Computed values

AgMn3Fe2O8 (R3m), at 3 GPa by PBE → magnetic moment 1.14 μB per atom
ZrNiSn (zirconium nickel tin) (F-43m), using the ZrPtSn cell parameters by HSE06 → magnetic moment 0.00 μB per atom
MgCoAu (Amm2) by PBE → magnetic moment 0.49 μB per atom
RuRhCo2 (Cmmm), (001) in-plane biaxial strain of +1.6% by r²SCAN+rVV10 → magnetic moment 1.57 μB per atom
VHI (P6_3/mmc), at 4 GPa by PBE → magnetic moment 1.00 μB per atom
BaMn2Bi2 (I4/mmm), +3.6% biaxial strain in the (100) plane, other dimensions held by PBEsol → magnetic moment 0.00 μB per atom
HfTi2VO8 (P2) by LDA → magnetic moment 0.08 μB per atom
CaCrAl9 (P6_3/mmc) by PBE → magnetic moment 0.16 μB per atom
L21 MnPd2Ge by TPSS → magnetic moment 1.02 μB per atom [observed: saturation moment per atom 0.8 μB (L21, spontaneous magnetisation at 4.2 or 5 K)]
BaSrLaRuO6 (R3), (0001) in-plane biaxial strain of -1.5% by AM05 → magnetic moment 0.30 μB per atom
Ba2La2MnO6 (I4/mmm), uniaxial strain ∥ [110]: -1.5%, transverse dimensions constant by PW91 → magnetic moment 0.37 μB per atom
BaMnAu2 (P4/mmm), (110) in-plane biaxial strain of +1% by PBE → magnetic moment 1.05 μB per atom